Calculated properties

r²SCAN+rVV10 with HSE06 band edges run on cubic SrO(100) on top of sillenite Bi12SiO20(100) finished: valence offset (film less substrate) = 0.517 eV, conduction offset (film less substrate) = 1.92 eV
r²SCAN+rVV10 with HSE06 band edges run on cubic SrF2(110) on top of tetragonal MgSiAs2(001), coincidence cell 2 finished: valence offset (film less substrate) = -5.60 eV, conduction offset (film less substrate) = 1.72 eV
r²SCAN+rVV10 with HSE06 band edges run on orthorhombic SrZrO3(010) on top of tetragonal BaSrTi2O6(110) [perovskite (100)] finished: valence offset (film less substrate) = -0.479 eV, conduction offset (film less substrate) = 1.52 eV
r²SCAN+rVV10 with HSE06 band edges run on rhombohedral NaYS2(0001) on top of rhombohedral RbLuSe2(0001) finished: valence offset (film less substrate) = -1.08 eV, conduction offset (film less substrate) = -0.552 eV
r²SCAN+rVV10 with HSE06 band edges run on rhombohedral AlF3(01-12) on top of ferroelectric orthorhombic HfO2(110), coincidence cell 2 finished: valence offset (film less substrate) = -4.59 eV, conduction offset (film less substrate) = 0.113 eV
r²SCAN+rVV10 with HSE06 band edges run on rhombohedral YOF(0001) on top of hexagonal WSe2(0001) finished: valence offset (film less substrate) = -2.43 eV, conduction offset (film less substrate) = 2.82 eV
r²SCAN+rVV10 with HSE06 band edges run on orthorhombic LaInO3(001) on top of cubic SrZrO3(110) finished: valence offset (film less substrate) = 0.395 eV, conduction offset (film less substrate) = -0.104 eV
r²SCAN+rVV10 with HSE06 band edges run on α-SrTa2O6(100) on top of perovskite CaSnO3(001) finished: valence offset (film less substrate) = -0.191 eV, conduction offset (film less substrate) = 0.404 eV